Computed values

Si(111):H with one H on every top-layer Si atom, after uptake of 2.6 HCl per nm², reaction HCl(g) → HCl(surface, split or whole), 1.15 nm² cell | RPBE//r²SCAN+rVV10 (remark: r2SCAN+rVV10 missed its lab check on metals; a rebuilt layer, which a real surface needn't reach) | average reaction energy from zero to this coverage: -0.21 eV | incremental reaction energy, averaged from 1.7 per nm² up to this coverage: -0.74 eV
trimethylsilylated α-cristobalite SiO2(101) (2.4 OSiMe3/nm², 2.4 OH/nm²), F atom (in F2N; bonded to N; one of 2 alike) of reacted NF3 (split into CH3F2N (with CH3 from the slab, with no bond to the surface) and F (on Si)), coverage 0.61 per nm² | HSE06 ΔSCF on r²SCAN+rVV10 geometries (remark: its lab check passed, but had no case like this; one of several forms of this termination; other products may be lower) | binding energy Eb of the fluorine 1s level with respect to the vacuum level of the surface without adsorbates (calibrated to one measured line): 691.59 eV
the aqueous cleavage of the Si-H bond of SiH(SiH3)2-H (a cluster model of silicon) by F⁻, 2 further explicit waters, etchant at 1 mol/L, associative path | ωB97M-V/SMD//B3LYP-D4 (remark: this method missed its lab check) | ΔG‡ component at 25 °C from the electronic energy in vacuum: 9.2 kJ/mol | ΔΔG‡_solv (continuum model, 25 °C): 51.6 kJ/mol | ΔZPVE term in ΔG‡ (25 °C): 1.2 kJ/mol | thermal enthalpy term in the activation free energy at 25 °C: 0.2 kJ/mol | entropic barrier −TΔS‡ at 25 °C: 47.5 kJ/mol
pristine surface of amorphous InGaZnO4, surface O atom (bonded to O and 2 Ga; 2.4 Å below the adsorbate-free surface's top heavy atom; one of 2 alike) beside reacted XeF2 (split into Xe (on Zn) and 2 × F (on Ga)), coverage 0.86 per nm² | HSE06 ΔSCF on r²SCAN+rVV10 geometries (remark: its lab check passed, but had no case like this; one small patch, and a learned potential made the glass; other products may be lower; less sure, as electrons probably drifted into a level that the hole pulls down) | binding energy Eb of the oxygen 1s level with respect to the vacuum level of the surface without adsorbates (calibrated to one measured line): 538.50 eV | O 1s binding energy shift relative to the substrate peak: 2.45 eV